{"compound": "Ga₂UBr₈", "space_group": "C2/m", "method": "r²SCAN+rVV10 shifted to the HSE06 gap", "real part of the refractive index for E ∥ b at 589 nm": 1.89, "refractive index (589 nm, 14° from c)": 2.02, "refractive index at 589 nm for light polarized at 53° to a": 2.05}